When Rh8CdZn7Sb8 (Immm) is calculated with r2SCAN+rVV10, the density is 8.82 g/cm3, the decomposition energy ΔEd (compound minus competing phases) is 79 meV/atom, the cohesion energy is 3.80 eV/atom and the DOS(EF) is 0.59 per eV per atom.

We ran DFT (r2SCAN) on Cs4Na2La2H3F9 (Pm-3m) and found that its density is 4.25 g/cm3, its decomposition energy ΔEd (compound minus competing phases) is 53 meV/atom and its cohesion energy is 4.11 eV/atom.

We ran DFT (r2SCAN) on Gd2YMg2Si3O11N (I-4) and found that its bulk modulus is 167 GPa.

When the calcium yttrium zirconium antimonide CaYZrSb₃ (Imm2, orthorhombic) is calculated with DFT (r2SCAN), the modulus of rigidity is 37 GPa and the tensile modulus is 92 GPa.

We ran DFT (r2SCAN) on the (110) facet of Os-Ta-In compound Os₂TaIn (Fm3̄m, cubic) and found that its surface energy is 2.37 J/m^2.

We ran DFT (r2SCAN) on the (001) surface of W5B2S (I4/mcm) and found that its surface energy is 1.34 J/m^2.

We ran DFT (r2SCAN) on cobalt(III) oxide (Fddd, orthorhombic) and found that its bulk modulus is 193 GPa.

We ran DFT (r2SCAN) on Ti2AlC (R-3m) and found that its total magnetic moment per atom is 0.00 μB/atom.

We ran hybrid DFT (HSE06) on Ge₁₁Se₂₀F₄ (P4̄, tetragonal) and found that its theoretical E_gap is 2.51 eV.

When bismuth indate (Pnma, orthorhombic) is calculated with hybrid DFT (HSE06), the formation enthalpy is -1.31 eV/atom.

We ran DFT (r2SCAN) on the iron ruthenium germanide FeRuGe₃ (P4̄c2, tetragonal) and found that its theoretical smallest valence-to-conduction band separation at the same k-point is 0.29 eV.

When Si₃As (P3̄m1, trigonal) is calculated with r2SCAN+rVV10, the modulus of rigidity is 36 GPa and the tensile modulus is 87 GPa.

We ran DFT (r2SCAN) on the (10-10) surface of Cu2SiSe3 (P31) and found that its surface energy is 0.39 J/m^2.

When the (331) facet of Y-Ni-Sn compound YNi₄Sn (F4̄3m, cubic) (spin polarization neglected) is calculated with DFT (r2SCAN), the surface energy is 1.65 J/m^2.

We ran DFT (r2SCAN) on the (001) facet of Ca-Co-Ga compound CaCoGa₅ (P4/mmm, tetragonal) (spin polarization neglected) and found that its surface energy is 0.82 J/m^2.

When europium(II) metaborate (Pccn, orthorhombic) is calculated with DFT (r2SCAN) (remark: the magnetic order is undecided), the largest local moment is 6.72 μ_B, the saturation magnetization is 1.02 T and the E(lowest non-FM order) − E(FM) is 0.0 meV per magnetic atom.